Calculated properties

According to r²SCAN, monoclinic MgCd₇Se₄Te₄ [Cm, monoclinic] (middle pair) (remark: doubtful: the cells may differ in a second way, such as a distortion that only some of them made, so their differences needn't come from the stated change) has a defect–defect interaction energy (negative if attractive) of 0.103 eV.